Computed values

orthorhombic ordered Sn0.5Ge0.5O2 (space group #65), Al(Ge), 1 out of 4 | DFT (PBE) (remark: doubtful) | total spin moment per cell 0.181 μ_B | largest atomic spin magnetic moment 0.023 μ_B
monoclinic PdNiSi2 (space group #11), Au(Pd), 1 out of 8 | DFT-LDA (remark: doubtful: it includes the strain energy of another functional's geometry) | substitution energy 1.41 eV
trigonal ordered W0.75Mo0.25B2 (space group #156) | optB88-vdW | DOS near E_F (about ±0.4 eV) 0.284 states/eV per atom
monoclinic Nb3MoS8 (space group #8), nanosheet, number of layers: 1 | PET-OMat-S (machine-learned potential) (remark: doubtful: it includes the strain energy of another functional's geometry) | formation energy from the elements -0.98 eV atom⁻¹